First-principles data

Within r2SCAN, the (2 1 0) surface of ZrPtSi (space group Pnma, No. 62) (Si-terminated, with Zr beneath) is found to have a γ_surf of 1.86 J m⁻².
The (1 0 0) surface of strontium nickel tungstate (space group I4/m, No. 87) (O-terminated, with O beneath) was studied in r²SCAN+U, where its γ_surf equals 1.19 J m⁻².
Within r2SCAN, the (100) surface of Gd2AlGe2 (space group C2/c) (ending in Gd over Ge) is found to have a γ_surf of 1.01 J m⁻².
Within r2SCAN, the (1 0 0) surface of AgGeNbO5 (space group C2/c, No. 15) (O-terminated, with O and AgGeNbO beneath) is found to have a γ_surf of 0.76 J m⁻².
Within r²SCAN+rVV10, the (0 1 0) surface of Sr2Au2Bi (space group Cmmm, No. 65) (terminated by a half-occupied layer of Bi, with Sr beneath) is found to have a γ_surf of 0.80 J m⁻².
The (1 1 0) surface of vanadium dihydride (space group I4/mmm, No. 139) (terminated by a half-occupied layer of V, with 2 H beneath) was studied in r2SCAN, where its γ_surf equals 2.25 J m⁻².
Within r2SCAN, the (100) surface of Y7Pd2Se2 (space group Imm2) (ending in Y7Pd2Se2 over Y7Pd2Se2) is found to have a γ_surf of 1.13 J m⁻².
The (3 1 -2) surface of Cu5Zn2Ga2 (space group C2/m, No. 12) (Cu5Zn2Ga2-terminated, with Cu5Zn2Ga2 beneath) was studied in r2SCAN, where its γ_surf equals 1.23 J m⁻².
Within r2SCAN, the (0 1 0) surface of Ir2Zn2B (space group Cmcm, No. 63) (terminated by 2 Zn, with Zn beneath) is found to have a γ_surf of 1.39 J m⁻².
Within r2SCAN, the (0001) surface of LaPdP (space group P63/mmc) (ending in half a plane of La over PdP) is found to have a γ_surf of 1.42 J m⁻².
Within r2SCAN, the (1 1 2) surface of EuAuIn4 (space group Cmcm, No. 63) (In-terminated, with Au beneath) is found to have a γ_surf of 0.60 J m⁻².
Within r2SCAN, the (1 1 0) surface of Mg2Rh5GeB2 (space group P4/mbm, No. 127) (terminated by a half-occupied layer of Ge, with MgRh2 beneath) is found to have a γ_surf of 1.77 J m⁻².
Within r2SCAN, the (1 1 -2) surface of SrZn2Sn2 (space group P21/m, No. 11) (ZnSn-terminated, with Zn beneath) is found to have a γ_surf of 0.60 J m⁻².
Within r2SCAN, the (0 0 1) surface of IrCuZn2 (space group P4/mmm, No. 123) (terminated by a half-occupied layer of Zn, with IrCu beneath) is found to have a γ_surf of 1.87 J m⁻².
Within r²SCAN+rVV10, the (10-10) surface of Rb3Nb2Br9 (space group P63/mmc, No. 194) (Br-terminated, with a half-occupied layer of Rb and 4 Br beneath) is found to have a γ_surf of 0.17 J m⁻².
Within r²SCAN+rVV10, the (1 0 0) surface of LaAuSe2 (space group Pbcm, No. 57) (terminated by a half-occupied layer of Au, with Se beneath) is found to have a γ_surf of 0.67 J m⁻².